Computed values

| Crystal | Case | Theory | Remark | Result |
|---|---|---|---|---|
| atomic O on Br-precovered Mo(321) (6.3 Br/nm²) | lateral cell area: 1.11 nm² | rev-vdW-DF2 | - | Bader charge on the adsorbate (net) -1.06 e; work function shift upon adsorption 0.08 eV; upper end of the adsorbate's harmonic vibrational spectrum 505 cm-1 |
| HNMe2 adsorbed on AlN(0001), with three F for every four top Al atoms | molecular adsorbate, areal density 1.00 nm⁻² | r2SCAN+rVV10 | the slab has an unscreened polarization field; a bond of the surface opens | Bader charge on the adsorbate (net, positive for electron loss) 0.06 e; change in vacuum level on adsorption 0.32 eV |
| RuCl₂(CO)₂ adsorbed on RuAl(110) exposing both Al and Ru atoms | - | rev-vdW-DF2 | - | Bader charge on the adsorbate (net) -2.46 e; ΔΦ_ads at an area of 1.01 nm² per adsorbate 0.32 eV; upper end of the adsorbate's harmonic vibrational spectrum 1493 cm-1 |
| W(CO)₆ adsorbed on the clean GaAs(110) surface | molecular adsorbate, areal density 0.74 nm⁻² | r2SCAN+rVV10 | - | Bader charge on the adsorbate (net, positive for electron loss) -0.06 e; change in vacuum level on adsorption -0.36 eV |
| atomic Cl adsorbed on Si-terminated PtSi(011) (axes b < a < c) precovered with 3.8 CH₃ per nm² | lateral cell area: 1.58 nm² | rev-vdW-DF2 | - | Bader charge on the adsorbate (net) -0.74 e; work function shift upon adsorption 0.12 eV; upper end of the adsorbate's harmonic vibrational spectrum 309 cm-1 |
| Cu(dmap)2 adsorbed on Al-terminated θ-CuAl2(001) precovered with 5.5 C2H5 per nm² | 1.83 nm² cell, dmap: 1-dimethylamino-2-propoxide | rev-vdW-DF2 | the surface itself rearranges; the layer rearranges into a higher form than its reference, and a lower one may exist; an adsorbed state may be short-lived; it may split as it lands | Bader charge on the adsorbate (net) -2.11 e; work function shift upon adsorption -0.92 eV; upper end of the adsorbate's harmonic vibrational spectrum 3108 cm-1 |
| Ta(NtBu)(NEt2)3 adsorbed on hydroxylated wurtzite ZnO(0001), with 5.6 bridging OH per nm² | coverage 0.69 per nm², intact | r2SCAN+rVV10 | partly dissociated, with a bond stretched by over 18%; the slab has an unscreened polarization field; a bond of the surface opens | Bader charge on the adsorbate (net, positive for electron loss) 0.03 e; change in vacuum level on adsorption 0.97 eV |
| CH₃C(O)CHCCCH adsorbate on Rh(100) | - | rev-vdW-DF2 | - | Bader charge on the adsorbate (net) -0.76 e; ΔΦ_ads at an area of 1.16 nm² per adsorbate -0.64 eV; upper end of the adsorbate's harmonic vibrational spectrum 3042 cm-1 |
| SiH₃N(CH₃)₂ adsorbed on the Si-terminated (101̄2) face of TaSi₂ after preadsorption of 7.9 CH₃O species per nm² | lateral cell area: 1.53 nm² | rev-vdW-DF2 | the surface itself rearranges; the layer rearranges into a lower form than its reference; an adsorbed state may be short-lived; it may split as it lands; the layer has a lower arrangement that the search missed; the search may have missed a lower arrangement of the layer; may include a further rebuilding of the surface | Bader charge on the adsorbate (net) 0.01 e; work function shift upon adsorption -0.07 eV; upper end of the adsorbate's harmonic vibrational spectrum 2998 cm-1 |
| TiF on the Al-terminated (110) surface of Al₃Ti precovered with 10.7 C/nm² | lateral cell area: 1.4 nm² | rev-vdW-DF2 | the surface itself rearranges; the layer has a lower arrangement that the search missed; may include a further rebuilding of the surface | Bader charge on the adsorbate (net) 0.41 e; work function shift upon adsorption 0.01 eV; upper end of the adsorbate's harmonic vibrational spectrum 470 cm-1 |
| Co(CH₂CHCH₂)(CO)₃ adsorbed on the N(CH₃)₂-precovered (2.6 nm⁻²), Co/Si-terminated CoSi(100) surface | lateral cell area: 1.56 nm² | rev-vdW-DF2 | an adsorbed state may be short-lived | Bader charge on the adsorbate (net) -1.05 e; work function shift upon adsorption 0.05 eV; upper end of the adsorbate's harmonic vibrational spectrum 3134 cm-1 |
| SiMe3(NMe2) adsorbed on bare Ge(111), with adatoms and rest atoms (2×2) | molecular adsorbate, areal density 0.60 nm⁻² | r2SCAN+rVV10 | - | Bader charge on the adsorbate (net, positive for electron loss) 0.15 e; change in vacuum level on adsorption -1.15 eV |
| atomic I adsorbed on Ni/Si-terminated NiSi(111) precovered with 1.9 Me-amd per nm² | 1.54 nm² cell, Me-amd: N,N'-dimethylacetamidinate | rev-vdW-DF2 | the layer rearranges into a higher form than its reference, and a lower one may exist; the search may have missed a lower arrangement of the layer | Bader charge on the adsorbate (net) -0.51 e; work function shift upon adsorption 0.20 eV; upper end of the adsorbate's harmonic vibrational spectrum 116 cm-1 |
| Ni on NiSi₂(111), Si-terminated and precovered with 15.6 Ni adatoms/nm² | lateral cell area: 1.15 nm² | rev-vdW-DF2 | - | Bader charge on the adsorbate (net) 0.01 e; work function shift upon adsorption -0.11 eV; upper end of the adsorbate's harmonic vibrational spectrum 209 cm-1 |
| Si₂H₆ on F/Ru(0001) at an F precoverage of 11.8 atoms/nm² | lateral cell area: 1.02 nm² | rev-vdW-DF2 | it may split as it lands | Bader charge on the adsorbate (net) 0.62 e; work function shift upon adsorption -0.48 eV; upper end of the adsorbate's harmonic vibrational spectrum 2241 cm-1 |
| adsorbed O₃ on fluorinated monoclinic-phase ZrO₂(001) with a bridging F density of 7.5 nm⁻² | molecular adsorbate, areal density 0.93 nm⁻² | r2SCAN+rVV10 | - | Bader charge on the adsorbate (net, positive for electron loss) -0.06 e; change in vacuum level on adsorption -0.36 eV |